Nb2Te2Se (C2/m) by DFT-r2SCAN -> elastic constant (C11) 67.8 GPa, elastic constant (C12) 40.6 GPa, elastic constant (C13) 26.3 GPa, elastic constant (C22) 143 GPa, elastic constant (C23) 45.3 GPa, elastic constant (C33) 125 GPa
AuCuSrSi2 (I-4m2) by DFT-r2SCAN -> states at the Fermi level per eV per atom of its element (Sr 4d) 0.28, states at the Fermi level per eV per atom of its element (Cu 3d) 0.12, states at the Fermi level per eV per atom of its element (Au 5d) 0.11, states at the Fermi level per eV per atom of its element (Si 3p) 0.36
RhNdGe2 (Cmcm) by DFT-r2SCAN -> absorption of a small sphere in water (400 to 700 nm) 19 μm²/μm³, absorption of a small sphere in water (700 to 1350 nm) 7.4 μm²/μm³
ScPuBr5 (P21/m) by r2SCAN+rVV10 -> effective density of valence states at 300 K 1.4e+20 per cm³, distance to the next valence band of its spin 0.00 eV, distance to the valence top of the other spin 2.77 eV
ReYLi2N4 (C2) by DFT-r2SCAN -> hole mass (at 17° from c) 2.2 m_e, hole mass (along b) 2.8 m_e, hole mass (at 17° from the normal to the bc plane) 6.4 m_e
Ni12La18O41 (Cm) by r2SCAN+U -> distance to the next valence band of its spin 0.00 eV
AlZnPt2Ca2 (Ibam) by DFT-r2SCAN -> formation energy -0.92 eV/atom
TcSO6F (P2_1/c) by r2SCAN+rVV10 -> bulk over shear modulus 1.14, longitudinal sound speed 3.14 km/s, transverse sound speed 2.00 km/s, mean sound speed 2.19 km/s, Debye temperature 277 K, minimum lattice thermal conductivity 0.71 W/(m K)
PaSrF6 (Fm-3m) by DFT-r2SCAN -> field gradient Vzz (Sr) 0.00 ×10²¹ V/m², field gradient Vzz (Pa) 0.00 ×10²¹ V/m², field gradient Vzz (F) 2.61 ×10²¹ V/m², field gradient's asymmetry (F) 0.00
Fr2NiI5 (I4mm) by r2SCAN+U+rVV10 -> magnetic moment 0.12 μB/atom
C12H28N6NiS2 (P-1) by r2SCAN+rVV10 -> nearest neighbours (N–H) 1.02 Å, nearest neighbours (H–C) 1.09 Å, nearest neighbours (N–C) 1.18 Å, nearest neighbours (C–S) 1.63 Å, nearest neighbours (N–Ni) 2.01 Å
Pt2PdCr (P4/mmm) by DFT-r2SCAN -> volume 14.6 Å³/atom